DFT (PBEsol) predicts that tetragonal Cu$_{3}$Pt$_{2}$Co$_{3}$ (P4mm) has a volume per atom of 12 Å^3/atom.

DFT (r2SCAN) predicts that Al3PSb2 (I-4m2) has a volume per atom of 26 Å^3/atom.

DFT (PBEsol) predicts that orthorhombic ZnHg$_{2}$Cd$_{2}$Se$_{5}$ (Imm2) (lattice fixed to that of Cd$_{2}$Hg$_{2}$ZnS$_{5}$) has an average nearest-neighbor distance of 2.473 Å and a mean distance between the selenium site and the 4 closest atoms of 2.494 Å.

DFT (PBE) gives tetragonal Ru$_{2}$CaPbO$_{6}$ (I$\bar{4}$2m) (uniaxial ε_[100] = -3%, ε$_{⊥}$ = 0) a magnetic moment of 0.3 μ_B/atom.